Calculated properties

r2SCAN+rVV10 predicts that Nb2GaC (0001) (P6_3/mmc)/Hf (0001) (P6_3/mmc) has an ideal work of separation (W_sep) of 4.65 J m-2, a shortest distance across the interface of 3.08 Å and a work function of Nb2GaC minus that of Hf of 0.115 eV.
r2SCAN+rVV10 with HSE06 band edges gives R-3 CaSnO3(10-14) on P42/mnm SnO2(100), fit 2 a valence band offset of CaSnO3 with respect to SnO2 of 0.363 eV and a conduction band offset of CaSnO3 with respect to SnO2 of 2.31 eV.
r2SCAN+rVV10 gives P6/mmm YSi2(10-11) on Pnma NiSi(001) an ideal work of separation (W_sep) of 2.20 J m-2, a shortest distance across the interface of 2.32 Å and a work function of YSi2 minus that of NiSi of -0.530 eV.
r2SCAN+rVV10 gives Au (100) (Fm-3m)/YNiBi (100) (F-43m) a shortest distance across the interface of 2.55 Å and a dipole potential step across the interface of 1.55 eV.
r2SCAN+rVV10 predicts that Pnma PtGe(101) on Pna21 BeSiN2(010), fit 2 has a shortest distance across the interface of 1.89 Å and a dipole potential step across the interface of 0.418 eV.
r2SCAN+rVV10 with HSE06 band edges gives a film of V3Si (100) (Pm-3n) on BaTe2 (112) (I4/mcm) (remark: this method failed a lab check: a barrier's change between two metals on one substrate) an n-type barrier height of 0.423 eV and a p-type barrier height of 0.657 eV.
r2SCAN+rVV10 with HSE06 band edges predicts that SrGa2Te4 (010) (Cccm) on top of ZnTe (110) (F-43m) has a valence band offset of SrGa2Te4 with respect to ZnTe of -0.00487 eV and a conduction band offset of SrGa2Te4 with respect to ZnTe of -1.19 eV.
r2SCAN+rVV10 gives PtSe2 (0001) (P-3m1)/BaO2 (001) (I4/mmm) (remark: this method failed a lab check: work of separation) an ideal work of separation (W_sep) of 0.379 J m-2.